Calculated properties

formula, space group, theory, remark, net moment [μB per atom]
Li₃AlF₆, Fm3̄m, r2SCAN+rVV10, -, 0.00
TlSr(CO₃)F, P6̄m2, r²SCAN, -, 0.00
Ca₃Hg₂, P4/mbm, r²SCAN, -, 0.00
Li2CaCu2As2, R-3m, PBEsol, -, 0.00
La₂OsN₄, I4/mmm, r²SCAN, -, 0.00
BS, Pnnm, r2SCAN+rVV10, -, 0.00
Pd₂CuIn, I4/mmm, r²SCAN, -, 0.00
CaHo₃Ni₄B₁₆, I4mm, PBEsol, 4f moments left out, 0.00
CdBrF, P4/nmm, r²SCAN, -, 0.00
SrTiF₆, R3̄, r²SCAN, -, 0.00
LiTaO2, R3m, PBEsol, -, 0.00
NaTiNSe, Pmmn, r2SCAN+rVV10, -, 0.00
LiMgPtSi, F4̄3m, r²SCAN, -, 0.00
Ti₂In₅, P4/mbm, r²SCAN, -, 0.00
RuP, F-43m, r²SCAN, -, 0.00
KBeH3, Pm-3m, r²SCAN, -, 0.00
RaGaGe₃H, R3m, r²SCAN, -, 0.00
Li₅TlB₄, P3̄m1, r²SCAN, -, 0.00
KSnCl₃, Pnma, r2SCAN+rVV10, -, 0.00
RbB₂F₇, C2/c, r2SCAN+rVV10, -, 0.00
Ru₂OsIr₃Be₂, P4/mmm, r²SCAN, -, 0.00
Ge(NH₃)Br₂, Cm, r2SCAN+D4, -, 0.00
CsWO₃(OH), P2₁/c, PBEsol, -, 0.00
CsCaI₃, I4/mcm, r2SCAN+rVV10, -, 0.00
HfTe, P4/nmm, r2SCAN+D4, -, 0.00
Bi2Ti2S5, P-3m1, r2SCAN+D4, -, 0.00
Bi₂S₂ICl, Pmm2, HSE06+D3, -, 0.00
ZrCuBi, P6₃/mmc, r2SCAN+rVV10, -, 0.00
cubic Cs₂NaSbCl₆, -, r2SCAN+rVV10, -, 0.00
Ba₂BiPtO₆, Fm3̄m, PBEsol, -, 0.00
MgAg₇, P4/mmm, r²SCAN, -, 0.00
PtN₄Cl₄, I4/m, r2SCAN+D4, -, 0.00